First-principles data

| Formula | Symmetry | System | Theory | Peak τ-scaled power factor σS²/τ at room temperature [×10¹⁰ W/(m K² s)] | Peak τ-scaled power factor σS²/τ at 600 K [×10¹⁰ W/(m K² s)] | Peak τ-scaled power factor σS²/τ at 900 K [×10¹⁰ W/(m K² s)] |
|---|---|---|---|---|---|---|
| CaMg2SbAs | P3m1, trigonal | electron transport | HSE06 with spin–orbit coupling | 20 | 51 | 84 |